Calculations on the (11-20) surface of ZrAuGa (P63mc) (6.5 Å film) with HSE06 (remark: doubtful: it includes the strain energy of another functional's geometry) yield a surface energy γ of 1.9 J/m2. With HSE06, we obtain for a (110)-oriented surface of tetragonal Fe4Pt4Ni (I4/mmm, no. 139) (thickness t = 11.4 Å) (remark: doubtful: it includes the strain energy of another functional's geometry) a surface energy γ of 1.8 J/m2.